compound & case & method & Wiberg bond index between Ga and the ligand alcohol O & lowest Ga–OH2 Wiberg bond index & largest Wiberg index between gallium and any aqua ligand \\
\hline
[Ga(C₆H₁₅NO₃)(H₂O)₅]³⁺ dissolved in water & octahedral, singlet, ligand bound by 1 alcohol O, protonated at alcohol O ×2 and amine N; ligand, in any protonation state: triethanolamine & ωB97M-V/SMD//B3LYP-D4 with no outer waters & 0.63 & 0.35 & 0.40 \\